formula & symmetry & case & method & remark & result \\
\hline
TaMoS$_{3}$Se & P$\bar{3}$m1, trigonal & - & HISS & - & density of states within about 0.4 eV of the Fermi level 0.261 states/eV per atom \\
BaMnFeP$_{2}$ & I$\bar{4}$m2, tetragonal & substitutional As impurity at the P site, 1 in 10 & LDA & doubtful: it includes the strain energy of another functional's geometry & substitution energy 0.94 eV \\
Cs2K2Ta3BiO12 & Fmmm & - & BLYP & - & density of states within about 0.4 eV of the Fermi level 0.337 states/eV per atom \\
ordered Hf$_{0.2}$Zr$_{0.4}$Ti$_{0.4}$N & Immm, orthorhombic & (010) face, 8.9 Å film & WC & doubtful: it includes the strain energy of another functional's geometry & surface energy 1.58 J/m² \\
ThSi2-type yttrium disilicide & I4$_{1}$/amd, tetragonal & substitutional Pt impurity at the Si site, 1 in 20 & HSE06 & - & density of states within about 0.4 eV of the Fermi level 0.339 states/eV per atom \\
Ca$_{3}$SiO$_{4}$Br$_{2}$ & P$\bar{1}$, triclinic & (110) face, 8.8 Å film & PBEsol & - & ionization potential 5.96 eV \\
ordered In$_{0.5}$Al$_{0.5}$Se$_{0.75}$S$_{0.25}$ & Cm, monoclinic & - & PBEsol & - & volume 27.6 Å³ per atom \\
Ta3W2Mo & P3m1 & (11-20) surface, 9.1 Å film & optPBE-vdW & doubtful: it includes the strain energy of another functional's geometry & surface energy 2.77 J/m² \\
BaMnF4 & Cmc21 & Fe substituting for Mn, 1 in 4 & PBEsol+U & not the ground state & theoretical widest gap near the Fermi level 2.324 eV; theoretical gap between filled and empty levels 2.324 eV \\
Sc5IrPt4 & P4/mmm & - & r²SCAN & - & lattice constant a 3.294 Å; lattice constant c 16.11 Å; density 11.38 g/cm³; mean distance to the nearest neighbour 2.829 Å; shortest distance between two atoms 2.820 Å \\
CuHgCo2S4 & P2/m & - & PET-OMat-S (machine-learned potential) & - & energy of mixing from HgCoS2 and CuCoS2 in the R-3m structure 21.15 meV/atom \\
Hf$_{2}$TaGe$_{2}$ & P4/mbm, tetragonal & neutral missing Ta atom, 30-atom cell & LDA & - & density of states within about 0.4 eV of the Fermi level 0.490 states/eV per atom \\
Sc$_{4}$AuZn$_{3}$ & P4/mmm, tetragonal & - & r²SCAN & - & density of states within about 0.4 eV of the Fermi level 0.660 states/eV per atom \\
Sr2Cu3Ga4Ge & P-4m2 & Sn substituting for Ge, 1 in 4 & HISS & - & density of states within about 0.4 eV of the Fermi level 0.313 states/eV per atom \\
Sc2Au3Ag & P4mm & (110) surface, 9.9 Å film & HSE06 & - & theoretical band gap 0.00 eV \\
chrome carbide & R$\bar{3}$c, rhombohedral & substitutional vanadium impurity at the Cr site, 1 in 24 & r²SCAN & doubtful: the cells may be in different spin or electronic states, so their differences needn't come from the stated change & substitution energy -1.21 eV \\
LiUFe$_{4}$P$_{4}$ & Cmmm, orthorhombic & - & TM & doubtful: it includes the strain energy of another functional's geometry & energy of mixing from UFe2P2 and LiFe2P2 in the I4/mmm structure -0.294 meV/atom \\
CoAg$_{2}$Cu & R3m, rhombohedral & (11$\bar{2}$0) face, 4.1 Å film & r²SCAN & - & net magnetic moment 0.51 μB per atom \\
Ru4FeIr4 & I4/mmm & - & r²SCAN & - & net magnetic moment 0.21 μB per atom \\
zircon-type holmium orthovanadate & - & (100) face, 7.1 Å film & PBEsol & - & largest spin moment on one atom 3.852 μB \\
Ca$_{2}$RhIr$_{3}$Sn$_{4}$ & P$\bar{4}$m2, tetragonal & neutral missing Sn atom (site 2 of 3), 30-atom cell & r²SCAN & - & mean outward shift of the defect site's first shell of neighbours 0.039 Å; largest shift of a host atom 0.156 Å \\
Zr$_{6}$Sn$_{2}$O & P4/mnc, tetragonal & neutral missing Sn atom, 36-atom cell & r²SCAN & - & mean outward shift of the defect site's first shell of neighbours 0.003 Å; largest shift of a host atom 0.100 Å \\
WMn$_{2}$Ga & Fm$\bar{3}$m, cubic & - & r²SCAN & - & net magnetic moment 1.33 μB per atom \\
C & P6/mmm & neutral C vacancy, 72-atom cell & TM & doubtful: the moment doesn't fit the electron count, so bands are partly filled on this k-mesh & net spin moment of the cell 1.666 μB; largest spin moment on one atom 0.259 μB \\